Simulation summary

Crystal, Space group, System, Theory, Remark, Result
Hf0.75Zr0.25O2 (polar orthorhombic Pca2₁) doped with Ga on 6.25% of the cation sublattice and charge-balanced by vacancies on 1.56% of O sites, -, "stress-free, one quasi-random Hf23Zr7Ga2O63 cell", r2SCAN+rVV10, -, density 9.221 g/cm³; effective polar phonon frequency 295 cm-1
molybdenum nitride (Mo2N), #141, "chlorine atoms randomly occupying nitrogen lattice sites, 3.1 per 100 lattice sites, or 9% of the N sites", GGA-PBEsol, "the perfect host distorts too; even the perfect host changes shape in PBEsol, so it may not keep this structure; not fully relaxed", density 9.44 g/cm³; volume change from the perfect crystal with as many sites (uncertain by 0.5 points or more) 2.5 %
HfO2 (polar orthorhombic Pca2₁) doped with Gd on 12.5% of the cation sublattice and charge-balanced by vacancies on 3.12% of O sites, -, "(001) film at 0% biaxial strain, one quasi-random Hf28Gd4O62 cell", r2SCAN+rVV10, -, density 10.081 g/cm³; effective polar phonon frequency 290 cm-1
t-ZrO2 (space group P42/nmc) co-doped with 6.25% La and 6.25% Al on cation sites plus 3.12% compensating V_O per O site, -, "stress-free, one quasi-random Zr28La2Al2O62 cell", r2SCAN+rVV10, "the tetragonal cell is distorted, and is tetragonal only on average", density 5.937 g/cm³; effective polar phonon frequency 278 cm-1
monoclinic (P21/c) Hf0.5Zr0.5O2, -, "clamped to the polar phase's (001) plane at -1% biaxial strain, in its own lowest orientation, one quasi-random Hf16Zr16O64 cell", r2SCAN+rVV10, -, density 8.146 g/cm³; effective polar phonon frequency 359 cm-1
Pca21-phase Hf0.5Zr0.5O2 doped with 6.25% La and 6.25% Ga (cation-site basis) and containing 3.12% compensating O vacancies (O-site basis), -, "stress-free, one quasi-random Hf14Zr14La2Ga2O62 cell", r2SCAN+rVV10, -, density 7.940 g/cm³; effective polar phonon frequency 297 cm-1
Al-Ti compound Al2Ti, #65, "randomly distributed Al vacancies, 6.2 per 100 lattice sites, or 9% of the Al sites", GGA-PBEsol, -, density 3.50 g/cm³; volume change from the perfect crystal with as many sites (uncertain by 0.5 points or more) -1.5 %
CuAl, C2/m, "randomly placed Cu vacancies, 3.0 per 100 lattice sites, or 6% of the Cu sites", GGA-PBEsol, -, density 5.34 g/cm³; volume change from the perfect crystal with as many sites (uncertain by 0.5 points or more) -1.1 %